DFT results

1. CdMgHF<sub>3</sub> in Cmcm, under an applied pressure of 6 GPa: PBEsol lattice constant a 6.813 Å, lattice constant b 6.283 Å, lattice constant c 6.519 Å, density 4.635 g/cm³, mean distance to the nearest neighbour 1.864 Å, shortest distance from H to its first shell of neighbours 1.740 Å
2. TaNb3C2N2 in I4/mmm, -1% biaxial strain in the (001) plane: r²SCAN lattice constant a 4.395 Å, lattice constant c 8.931 Å, density 9.853 g/cm³, mean distance to the nearest neighbour 2.197 Å, shortest distance from Nb to its first shell of neighbours 2.197 Å, longest distance from Nb to its first shell of neighbours 2.259 Å
3. GaSc<sub>2</sub>N<sub>3</sub> in I4/mmm: PBEsol lattice constant a 3.126 Å, lattice constant c 13.15 Å, density 5.210 g/cm³, mean distance to the nearest neighbour 2.153 Å, shortest distance from N to its first shell of neighbours 2.148 Å, longest distance from N to its first shell of neighbours 2.271 Å
4. GaNiBa<sub>3</sub>O<sub>6</sub> in R-3c: PBE+U lattice constant a 10.20 Å, lattice constant c 11.03 Å
5. WZn<sub>6</sub>O<sub>8</sub> in Fm-3m, under an applied pressure of 4 GPa: LDA lattice constant a 8.475 Å, density 7.682 g/cm³, mean distance to the nearest neighbour 2.055 Å, shortest distance from Zn to its first shell of neighbours 2.119 Å, longest distance from Zn to its first shell of neighbours 2.123 Å, change in volume -2.715 %
6. SnZnS<sub>3</sub> in P3m1, initial space group P3m1: PBE+D3(BJ) lattice constant a 3.767 Å, lattice constant c 9.036 Å, density 4.190 g/cm³, mean distance to the nearest neighbour 2.446 Å, shortest distance from Sn to another atom 2.602 Å
7. AlScY<sub>2</sub>O<sub>6</sub> in P4/mmm, under an applied pressure of 10 GPa: PBEsol lattice constant a 5.297 Å, lattice constant c 3.806 Å, density 5.376 g/cm³, mean distance to the nearest neighbour 1.994 Å, mean distance from the Y site to its 12 nearest neighbours 2.664 Å
8. CrNbC in P4/nmm: r²SCAN lattice constant a 3.116 Å, lattice constant c 7.132 Å, density 7.528 g/cm³, mean distance to the nearest neighbour 2.041 Å
9. Zn<sub>3</sub>K<sub>2</sub>N<sub>2</sub>Te in P6/mmm, under an applied pressure of 0.5 GPa: LDA lattice constant a 6.141 Å, density 3.821 g/cm³, mean distance to the nearest neighbour 2.266 Å, shortest distance from Te to its first shell of neighbours 3.546 Å, longest distance from Te to its first shell of neighbours 3.546 Å, change in volume -1.451 %
10. ordered Hg<sub>0.25</sub>Cd<sub>0.75</sub>S<sub>0.5</sub>Se<sub>0.5</sub> in P3m1: r²SCAN lattice constant a 4.263 Å, lattice constant c 13.89 Å, density 5.771 g/cm³, mean distance to the nearest neighbour 2.592 Å, shortest distance from Se to its first shell of neighbours 2.634 Å, longest distance from Se to its first shell of neighbours 2.664 Å
11. TaNbO5 in P2/m: PBEsol lattice constant a 3.911 Å, lattice constant b 3.830 Å, lattice constant c 12.93 Å, density 6.069 g/cm³, mean distance to the nearest neighbour 1.879 Å, β of the conventional cell 90.52 °
12. TiHf<sub>2</sub>CN<sub>2</sub> in Imm2, +0.75% (001) biaxial strain: r²SCAN lattice constant a 3.185 Å, lattice constant b 4.523 Å, lattice constant c 9.438 Å, density 10.87 g/cm³, mean distance to the nearest neighbour 2.216 Å, shortest distance from N to its first shell of neighbours 2.220 Å